| Formula | Symmetry | Case | Method | Ionization potential [eV] |
|---|---|---|---|---|
| LiSnBr$_{3}$ (lithium tin bromide) | R3c | (11$\bar{2}$0) slab, 14.4 Å thick film | HSE06 | 6.85 |